DFT results

O₆Sn₃W in No. 15, (001) surface plane by HSE06, as a correction to r2SCAN -> E_vac − EC (HSE06) 3.63 eV, ionisation energy (IE) of the most stable crystal face calculated with HSE06 6.52 eV
O₆Pb₂SbTm in No. 148, (011̄2) surface plane by HSE06, as a correction to r2SCAN (remark: 4f levels left out) -> E_vac − EC (HSE06) 1.76 eV, ionisation energy (IE) of the most stable crystal face calculated with HSE06 5.79 eV
Sc₂SiO₅ (scandium oxyorthosilicate) in No. 15, (100) surface plane by HSE06, as a correction to r2SCAN (remark: about 0.4 eV more on a face of like energy) -> E_vac − EC (HSE06) 1.17 eV, HSE06 ionization potential 7.67 eV
AlCu₂InS₂Se₂ in No. 1, (100) surface plane by HSE06, as a correction to r2SCAN -> E_vac − EC (HSE06) 4.18 eV, ionisation energy (IE) of the most stable crystal face calculated with HSE06 5.95 eV
HfO₈Zr₃ in No. 2, (112) surface plane by HSE06, as a correction to r2SCAN -> E_vac − EC (HSE06) 2.57 eV, HSE06 ionization potential 7.86 eV
La₃O₆Y in No. 148, (213̄4) surface plane by HSE06, as a correction to r2SCAN -> E_vac − EC (HSE06) -0.01 eV, HSE06 ionization potential 5.38 eV
wurtzite-stannite copper cadmium germanium sulfide in No. 31, (010) surface plane by HSE06, as a correction to r2SCAN -> E_vac − EC (HSE06) 4.16 eV, ionisation energy (IE) of the most stable crystal face calculated with HSE06 5.87 eV
AlO₆Sc₃ in No. 148, (213̄4) surface plane by HSE06, as a correction to r2SCAN -> E_vac − EC (HSE06) 0.71 eV, ionisation energy (IE) of the most stable crystal face calculated with HSE06 7.02 eV
orthorhombic LaScO3 in Pnma, (100) surface by HSE06, as a correction to r2SCAN -> E_vac − EC (HSE06) 1.01 eV, HSE06 ionization potential 6.89 eV
double perovskite Ba₂CaO₆Te, (100) surface plane by HSE06, as a correction to r2SCAN (remark: from the mean of two faces 1.1 eV apart; about 1.4 eV less on a face of like energy) -> E_vac − EC (HSE06) 0.44 eV, ionisation energy (IE) of the most stable crystal face calculated with HSE06 5.79 eV
Sn2Ta2O7 in Cmc21, (010) surface by HSE06, as a correction to r2SCAN -> E_vac − EC (HSE06) 3.91 eV, ionisation energy (IE) of the most stable crystal face calculated with HSE06 6.74 eV
double perovskite CaO₆Sr₂Te, (001) surface plane by HSE06, as a correction to r2SCAN (remark: from the mean of two faces 1.1 eV apart; about 1.5 eV less on a face of like energy) -> E_vac − EC (HSE06) 0.66 eV, ionisation energy (IE) of the most stable crystal face calculated with HSE06 6.13 eV
ilmenite-type lithium metaarsenate, (0001) surface plane by HSE06, as a correction to r2SCAN -> E_vac − EC (HSE06) 1.58 eV, ionisation energy (IE) of the most stable crystal face calculated with HSE06 7.59 eV
perovskite InO₃Sm, (121) surface plane by HSE06, as a correction to r2SCAN (remark: 4f levels left out) -> E_vac − EC (HSE06) 3.06 eV, ionisation energy (IE) of the most stable crystal face calculated with HSE06 7.33 eV
cubic MgO₆Pb₂Te, (110) surface plane by HSE06, as a correction to r2SCAN (remark: about 1.2 eV less on a face of like energy; the crystal distorts in a learned potential) -> E_vac − EC (HSE06) 2.76 eV, HSE06 ionization potential 6.98 eV
ScTaO4 in C2/c, (010) surface by HSE06, as a correction to r2SCAN -> E_vac − EC (HSE06) 3.75 eV, HSE06 ionization potential 9.18 eV
Hf₇O₁₆Ti in No. 2, (111) surface plane by HSE06, as a correction to r2SCAN -> E_vac − EC (HSE06) 3.25 eV, HSE06 ionization potential 7.92 eV
O₇Si₂Ta₂ in No. 36, (010) surface plane by HSE06, as a correction to r2SCAN (remark: the crystal distorts in a learned potential) -> E_vac − EC (HSE06) 4.25 eV, ionisation energy (IE) of the most stable crystal face calculated with HSE06 5.94 eV
perovskite GaO₃Y in No. 62, (100) surface plane by HSE06, as a correction to r2SCAN (remark: about 0.7 eV less on a face of like energy) -> E_vac − EC (HSE06) 1.91 eV, ionisation energy (IE) of the most stable crystal face calculated with HSE06 7.74 eV
LaNbO₄ (lanthanum niobate) in No. 88, (001) surface plane by HSE06, as a correction to r2SCAN -> E_vac − EC (HSE06) 2.31 eV, HSE06 ionization potential 8.07 eV
Ba₄Nb₂O₉ in No. 176, (0001) surface plane by HSE06, as a correction to r2SCAN -> E_vac − EC (HSE06) -1.06 eV, ionisation energy (IE) of the most stable crystal face calculated with HSE06 4.16 eV
LaO₁₂Y₇ in No. 15, (011) surface plane by HSE06, as a correction to r2SCAN -> E_vac − EC (HSE06) 1.07 eV, HSE06 ionization potential 6.67 eV
F₆GaLiRb₂ in No. 166, (011̄2) surface plane by HSE06, as a correction to r2SCAN -> E_vac − EC (HSE06) -0.32 eV, ionisation energy (IE) of the most stable crystal face calculated with HSE06 8.58 eV
β-sodium metavanadate, (100) surface plane by HSE06, as a correction to r2SCAN (remark: the crystal distorts in a learned potential) -> E_vac − EC (HSE06) 3.12 eV, ionisation energy (IE) of the most stable crystal face calculated with HSE06 7.77 eV